Calculated properties

compound & space group & system & method & remark & result \\
\hline
w-AlN & - & sodium on the aluminum site, charge +2, spin 1, about C3v symmetry, nucleus: N with 4 Al at 1.86 to 1.90 Å, 2.86 Å from the atom with the most spin, mean of 6 alike & HSE06 & the ground state is unsure; may be spin-contaminated & a$_{iso}$(¹⁴N) 1.78 MHz; ¹⁴N dipolar HFCC A$_{dip}$ (A∥ = A$_{iso}$ + 2A_dip) 1.50 MHz; ¹⁴N NQCC 0.14 MHz; EFG asymmetry parameter η 0.63; atomic spin population (Voronoi partitioning) 0.051 electrons; s-orbital spin population in the atom's PAW sphere 0.002 electrons \\
wurtzite GaN & P63mc & Rh on Ga's site, charge 0, spin 1, about C3v symmetry, nucleus: N with 3 Ga at 1.96 Å and 1 Rh at 1.99 Å, 1.99 Å from the atom with the most spin & HSE06 & - & a$_{iso}$(¹⁴N) -1.26 MHz; ¹⁴N dipolar HFCC A$_{dip}$ (A∥ = A$_{iso}$ + 2A_dip) -1.40 MHz; ¹⁴N NQCC 2.30 MHz; EFG asymmetry parameter η 0.00; atomic spin population (Voronoi partitioning) 0.004 electrons; s-orbital spin population in the atom's PAW sphere -0.001 electrons \\
cubic BN & - & nickel on the boron site, charge -1, spin 1, about Cs symmetry, nucleus: N with 3 B at 1.49 to 1.51 Å and 1 Ni at 1.81 Å, 1.81 Å from the atom with the most spin & HSE06 & - & a$_{iso}$(¹⁴N) 4.38 MHz; ¹⁴N dipolar HFCC A$_{dip}$ (A∥ = A$_{iso}$ + 2A_dip) 2.80 MHz; ¹⁴N NQCC -1.83 MHz; EFG asymmetry parameter η 0.11; atomic spin population (Voronoi partitioning) 0.086 electrons; s-orbital spin population in the atom's PAW sphere 0.004 electrons \\
monoclinic HfO$_{2}$ & P2$_{1}$/c & defect pair of tin on the hafnium site and nitrogen in an interstitial position, charge 0, spin 1/2, about C1 symmetry, nucleus: N with 1 O at 1.32 Å, 1 Sn at 2.09 Å and 2 Hf at 2.25 to 2.41 Å, part of the defect and with the most spin & PBEsol on HSE06 geometries & - & a$_{iso}$(¹⁴N) 10.8 MHz; ¹⁴N dipolar HFCC A$_{dip}$ (A∥ = A$_{iso}$ + 2A_dip) 25.4 MHz; atomic spin population (Voronoi partitioning) 0.488 electrons \\
β-Si3N4 & P63/m & Ir on Si's site, charge -2, spin 1/2, about C1 symmetry, nucleus: N with 3 Si at 1.73 to 1.78 Å, 3.09 Å from the atom with the most spin & DD-PBE0 on HSE06 geometries & the ground state is unsure & a$_{iso}$(¹⁴N) 14.2 MHz; ¹⁴N dipolar HFCC A$_{dip}$ (A∥ = A$_{iso}$ + 2A_dip) 2.28 MHz; ¹⁴N NQCC -2.18 MHz; atomic spin population (Voronoi partitioning) 0.057 electrons \\
sinoite (Si$_{2}$N$_{2}$O) & - & defect pair of aluminum on the silicon site and a nitrogen-on-oxygen antisite, charge 0, spin 1, about C1 symmetry, nucleus: N with 3 Si at 1.69 to 1.74 Å, 2.74 Å from the atom with the most spin & DD-PBE0 on HSE06 geometries & - & a$_{iso}$(¹⁴N) 0.98 MHz; ¹⁴N dipolar HFCC A$_{dip}$ (A∥ = A$_{iso}$ + 2A_dip) 1.35 MHz; ¹⁴N NQCC -1.89 MHz; atomic spin population (Voronoi partitioning) 0.041 electrons \\